{"compound": "4H-SiC(0001) with each top Si singly capped by H, 6.1 H per nm² of which are replaced by I", "system": "removal of one surface atom as SiI(g), 0.98 nm² slab cell", "method": "r2SCAN+rVV10", "remark": "not checked against measurements; an upper bound; on the hexagonally stacked one of this polytype's two terraces", "E_rem, lowest value among the sites found, any ligands sourced from the surface [eV]": 8.19}
{"compound": "I-adsorbed Ge(100) (θ = 7.8 I/nm², clean starting surface: p(2×2), buckled dimers)", "system": "removal of one surface atom as GeI3(g), 1.28 nm² slab cell", "method": "HSE06//r2SCAN+rVV10", "remark": "not checked against measurements; a rebuilt layer, which a real surface needn't reach; an upper bound", "E_rem, lowest value among the sites found, any ligands sourced from the surface [eV]": 1.26}